We ran vdW-DF-C09 on a two-dimensional crystal of Ag₄BrClI₂ in I4mm, tetragonal (2 layers) and found that its cleavage energy is 0.4 J/m². When a neutral Ta monovacancy in tantalum tungsten molybdenum nitride TaWMoN₃ in P3m1, trigonal (24-atom cell, from the pure elements) is calculated with PET-OMat-S (machine-learned potential), the formation energy is 0.6 eV. We ran HSE06@PBE on Al₂GaP₂As in Imm2, orthorhombic and found that its computed widest gap near the Fermi level is 2.094 eV and its computed gap between filled and empty levels is 2.094 eV. When the (112̄0) surface of lanthanum yttrium oxide LaY₃O₆ in P3m1, trigonal (5.6 Å film) is calculated with HSE06+D3(BJ), the computed band gap is 3.6 eV.